DFT results

We ran HSE on MgLa2Y(100) surface (I-4m2) (12.3 Å slab) and found that its calculated band gap is 0.00 eV. We ran MACE-MPA-0 (machine-learned potential) on CdGa2HfO6 (P-3m1) and found that its bulk modulus is 160 GPa. When a two-dimensional crystal of MgMoF6 (C2/m) (1 ML) is calculated with HSE06+D3 (remark: doubtful: two programs disagree under rVV10), the lattice constant b is 7.832 Å. We ran GGA-PBEsol on copper gallium telluride (CuGaTe2) (Fdd2) and found that its mean electron mass is 0.04 m_e. We ran GGA-PBEsol on ScNiP (Pnma) and found that its volume is 13.6 Å³/atom. When the neutral In vacancy (V_In) in AuIn2Sn2Sb (R-3m) (supercell size: 24 atoms) is calculated with GGA-PBEsol, the mean outward shift of the defect site's first shell of neighbours is -0.179 Å and the largest shift of a host atom is 0.752 Å. When Nb2Co3Sn(10-10) surface (P63/mmc) (4.3 Å slab) is calculated with r²SCAN, the work function is 4.12 eV. When YPdGa2 (Cmcm) is calculated with vdW-DF3-opt1 (remark: doubtful: it includes the strain energy of another functional's geometry), the energy of formation is -0.84 eV/atom. We ran HSE on a P-for-Se substitution (P_Se) (next to 2 Mo and 1 Zr) in a sheet of ZrMoSe4 (sublattice concentration 1/24) (remark: doubtful: a missing or small moment may come from starting with too little spin, or none) and found that its calculated widest gap near the Fermi level is 0.534 eV and its calculated gap between filled and empty levels is 0.000 eV. When the neutral C vacancy (V_C) in Zr4InC2Se (P-6m2) (supercell size: 32 atoms) is calculated with HSEsol+SOC, the density of states within about 0.4 eV of the Fermi level is 0.284 states/eV per atom. We ran HISS on SrCa3Zn2(110) surface (P4mm) (7.9 Å slab) and found that its work function is 2.87 eV. When the (10-10) surface of GdPt2In (P63/mmc) (7.9 Å film) is calculated with GGA-PBEsol, the work function is 3.89 eV.